Calculations on a (001)-oriented titanium(IV) oxide-B surface (6.3 Å thick) with PBE yield a computed E<sub>g</sub> of 2.5 eV. In the lab, TiO2 (TiO2 (B), C2/m) shows a band gap of 3.0 eV (n-type).
Calculations on Au1 In1 Sn1 in I4mm with PBE yield a unit cell dimension a of 3.366 Å, a lattice constant c of 12.61 Å, a crystal density of 10.01 g/cc, a mean nearest-neighbor separation of 3.031 Å and a minimum interatomic distance of 3.029 Å.
Calculations on As1 P1 Se3 Y4 in P-6m2 with TPSS yield a formation energy per atom of -1.5 eV atom⁻¹.
Calculations on the (111) surface of L12 FePd3 in Pm-3m (6.7 Å film) with PBE yield an E<sub>vac</sub> − E<sub>F</sub> of 5.0 eV.